elementary reaction MoO₂Cl₂* → MoOCl₂* + O* on Si-terminated MoSi₂(112) (tetragonal phase) at a preadsorbed Si coverage of 16.9 nm⁻², slab area 1.24 × 10⁻¹⁴ cm² per cell
functional: harmonic transition-state theory on r2SCAN+rVV10//rev-vdW-DF2
remark: the same calculation in rev-vdW-DF2 missed its lab check on clean surfaces' barriers; the layer has a lower arrangement that the search missed; the saddle has no imaginary mode on a rigid slab; the surface itself rearranges; counts from the reactant's rearranged layer; the top may be too high, as its layer is in a higher form than the reactant's; the saddle is mainly another motion than the bond's breaking; may be too fast, as any rise to the separated fragments isn't counted; further bonds break past the saddle
log10 γ at 300 °C, γ = reaction probability per gas-surface collision: 0.0

NH₃(ads) → NH₂(ads) + H(ads) on Mo(110) at a (CH₃)₃CN precoverage of 2.9 nm⁻², slab area 1.75 × 10⁻¹⁴ cm² per cell
functional: harmonic transition-state theory on RPBE//rev-vdW-DF2
remark: any barrier to entering the layer is left out
log10 of the reactive sticking probability at 300 °C, assuming no blocking by the layer: -8.1

C₂H₄(ads) → CH₂CH(ads) + H(ads) on Ru(0001) at a CH precoverage of 9.8 nm⁻², slab area 1.02 × 10⁻¹⁴ cm² per cell
functional: harmonic transition-state theory on optB88-vdW//rev-vdW-DF2
remark: the same calculation in rev-vdW-DF2 missed its lab check on clean surfaces' barriers; any barrier to entering the layer is left out
log10 of the reactive sticking probability at 300 °C, assuming no blocking by the layer: -0.4

the reaction Al(CH3)2Cl* → Al(CH3)Cl* + CH3* on Al-terminated θ-CuAl2(001) precovered with 2.2 acac per nm², 1.83 nm² cell, acac: acetylacetonate
functional: harmonic transition-state theory on RPBE//rev-vdW-DF2
remark: the layer has a lower arrangement that the search missed; the surface itself rearranges; any barrier to entering the layer is left out; may be too fast, as any rise to the separated fragments isn't counted
log10 of the reactive sticking probability at 300 °C, assuming no blocking by the layer: -18.5

the reaction Rh(acac)3* → Rh(CH3C(O)CHC(CH2)O)(acac)2* + H* on Rh(111) precovered with 7.6 H per nm², 1.57 nm² cell, acac: acetylacetonate
functional: harmonic transition-state theory on optB88-vdW//rev-vdW-DF2
remark: the same calculation in rev-vdW-DF2 missed its lab check on clean surfaces' barriers; any barrier to entering the layer is left out; may be too fast, as any rise to the separated fragments isn't counted
log10 of the reactive sticking probability at 300 °C, assuming no blocking by the layer: 0.0

reaction Ni(acac)2* → Ni(acac)* + acac* on Al/Ni-terminated NiAl(110) precovered with 2.4 CH3 per nm², 1.64 nm² cell, acac: acetylacetonate
functional: harmonic transition-state theory on r2SCAN+rVV10//rev-vdW-DF2
remark: the same calculation in rev-vdW-DF2 missed its lab check on clean surfaces' barriers; any barrier to entering the layer is left out; only an estimate, as no saddle converged; may be too fast, as any rise to the separated fragments isn't counted
log10 of the reactive sticking probability at 300 °C, assuming no blocking by the layer: 0.0

the reaction Ir(EtCp)(cod)* → Ir(cyclo[C(CHCH3)CHCHCHCH])(cod)* + H* on Ir(111) precovered with 5.0 O per nm², 1.61 nm² cell, cod: 1,5-cyclooctadiene
functional: harmonic transition-state theory on RPBE//rev-vdW-DF2
remark: any barrier to entering the layer is left out; may be too fast, as any rise to the separated fragments isn't counted
log10 of the reactive sticking probability at 300 °C, assuming no blocking by the layer: -17.9

splitting of chemisorbed Si₃H₈ into adsorbed SiH₃SiH₂SiH₂ and a hydrogen adatom on Si-terminated CoSi₂(111)
functional: harmonic transition-state theory on optB88-vdW//rev-vdW-DF2
remark: the same calculation in rev-vdW-DF2 missed its lab check on barriers; the saddle is mainly another motion than the bond's breaking
log10 γ at 300 °C, γ = reaction probability per gas-surface collision: -1.8